Simulation summary

ωB97M-V/SMD//B3LYP-D4 with no outer waters predicts that [Ce(C6H15NO3)(H2O)5]³⁺ in aqueous solution (capped square antiprismatic, doublet, ligand bound by 3 alcohol OH and 1 amine N, protonated at coordinated alcohol O ×3; ligand, in any protonation state: triethanolamine) has a lowest Wiberg bond order from Ce to the ligand's alcohol OH of 0.29, a highest Wiberg bond order from Ce to the ligand's alcohol OH of 0.34, a Wiberg bond order from Ce to the ligand's amine N of 0.27, a lowest Wiberg bond order from Ce to water of 0.28 and a highest Wiberg bond order from Ce to water of 0.30.